r2SCAN meta-GGA predicts that Ni4GeSi3 (Pm) (remark: doubtful: it includes the strain energy of another functional's geometry) has a formation enthalpy of -0.4 eV atom⁻¹.

DFT (PBEsol) predicts that tetragonal CaMnFeP₂ (#119) has a formation enthalpy of -0.9 eV atom⁻¹.

MS2 predicts that orthorhombic VGeSi (#22) (remark: doubtful: it includes the strain energy of another functional's geometry) has a formation enthalpy of -0.2 eV atom⁻¹.

As measured, SnO2 (tetragonal, P42/mnm) has a formation enthalpy of -580.7 kJ/mol (298 K). DFT (PBE) predicts that hexagonal SnO₂ (stannic oxide) (#180) (remark: doubtful: it includes the strain energy of another functional's geometry) has a formation enthalpy of -1.2 eV atom⁻¹.

DFT-LDA predicts that monoclinic LiScN₂I₂ (#14) (remark: doubtful: it includes the strain energy of another functional's geometry) has a formation enthalpy of -1.0 eV atom⁻¹.

PET-MAD-S 1.6 (machine-learned potential) predicts that orthorhombic V₂Ti₂CN₃ (#25) has a formation enthalpy of -1.4 eV atom⁻¹.

r2SCAN meta-GGA predicts that SrAl2HfO6 (Imm2) (remark: doubtful: it includes the strain energy of another functional's geometry) has a formation enthalpy of -3.4 eV atom⁻¹.

optB88-vdW gives orthorhombic TaCrN₂ (#44) a formation enthalpy of -1.2 eV atom⁻¹.

revPBE gives orthorhombic AuCuSn₈ (#21) (remark: doubtful: it includes the strain energy of another functional's geometry) a formation enthalpy of 0.0 eV atom⁻¹.

PET-OMAD-S (machine-learned potential) gives trigonal Ti₂SSe₃ (#156) (remark: doubtful: it includes the strain energy of another functional's geometry) a formation enthalpy of -1.2 eV atom⁻¹.

r2SCAN+rVV10 gives hexagonal ReSSe (#186) (remark: doubtful: it relaxed to a cell whose proportions differ from the given one's by over 8%) a formation enthalpy of -0.3 eV atom⁻¹.

r2SCAN meta-GGA gives Ta2Nb4C3 (C2/m) (C2/m order with 44% unlike pairs) a formation enthalpy of -0.7 eV atom⁻¹.

DFT (PBEsol) predicts that hexagonal NbVN₂ (#174) has a formation enthalpy of -1.3 eV atom⁻¹.

DFT (PBE) predicts that tetragonal HfFe₄Si₂ (#136) has a formation enthalpy of -0.5 eV atom⁻¹.

MACE-MPA-0 (machine-learned potential) gives Zn7HgS8 (P3m1) a formation enthalpy of -0.7 eV atom⁻¹.

PET-MAD-S 1.6 (machine-learned potential) predicts that ZrTaSi2 (Pmc21) has a formation enthalpy of -0.7 eV atom⁻¹.

DFT (PBE) predicts that MgHf2O5 (Cmcm) has a formation enthalpy of -3.4 eV atom⁻¹.

DFT-LDA gives tetragonal In₃As₂Sb (#119) a formation enthalpy of -0.2 eV atom⁻¹.

PET-MAD-S 1.6 (machine-learned potential) gives monoclinic Ba₈NBi₄F (#12) a formation enthalpy of -1.5 eV atom⁻¹.

When SiC (phase not stated) is measured, the formation enthalpy is -15 kcal/mol (298 K). DFT (PBEsol) predicts that 2H-carborundum (started as wurtzite) has a formation enthalpy of -0.3 eV atom⁻¹.

DFT (PBE) predicts that NbWCN (Pmma) (remark: doubtful: it includes the strain energy of another functional's geometry) has a formation enthalpy of -0.5 eV atom⁻¹.

r2SCAN meta-GGA predicts that monoclinic Ni₂GeSi (#11) (remark: doubtful: it includes the strain energy of another functional's geometry) has a formation enthalpy of -0.4 eV atom⁻¹.

PBE+U predicts that hexagonal Ba₂Mn₅Ge₃O₁₈ (#174) has a formation enthalpy of -2.1 eV atom⁻¹.

DFT-LDA gives hexagonal Ni₆CSn₂ (#189) a formation enthalpy of 0.0 eV atom⁻¹.